{"formula": "bare Mo(110) slab", "case": "surface Mo atom (bonded to 10 Mo, and to O of the adsorbate; 0.1 Å above the adsorbate-free surface's top heavy atom; one of 4 alike) beside intact adsorbed Ti(OiPr)4, adsorbate coverage of 0.65 per nm²", "xc": "r2SCAN+rVV10", "shortest Mo-Mo bond distance [Å]": 2.66, "upper end of the Mo–Mo bond-length range [Å]": 3.21, "distance from surface Mo to the bonded O atom of the adsorbate [Å]": 2.39}